Computed values

In$_5$PAs$_4$ (I$\bar{4}$m2), (001) biaxial strain, ε = +1.5%
functional: GFN1-xTB (tight binding)
E$_{strained}$ − E$_{unstrained}$: 1.901 meV per atom
average of the two in-plane principal stresses (tension taken as positive): 0.739 GPa

ZrSn3S8 (Pm)
functional: LDA
remark: doubtful: it includes the strain energy of another functional's geometry
formation energy: -0.77 eV atom⁻¹

Hf$_2$ZrTiO$_8$ (I$\bar{4}$2m)
functional: MACE-MPA-0 (machine-learned potential)
formation energy: -3.51 eV atom⁻¹

FeTeO$_3$F (P2$_1$/c)
functional: PBE+U
largest on-site spin moment: 4.330 μB

WMo$_3$S$_8$, nanosheet, uniaxial Δa/a$_0$ = +3%, with a the shortest lattice vector
functional: PBEsol
effective mass of electrons: 0.40 m_e

Zr$_3$TiSi$_4$ (Pm)
functional: LDA
remark: doubtful: it includes the strain energy of another functional's geometry
formation energy: -0.94 eV atom⁻¹

RbCaI$_3$ (Pnma)
functional: PET-OMAD-S (machine-learned potential)
formation energy: -1.73 eV atom⁻¹

Nb$_3$Mo$_3$PtAl (R3), uniaxial strain ε = +1% along [0001]
functional: PBE
⟨ε$_⊥$⟩: -0.344 %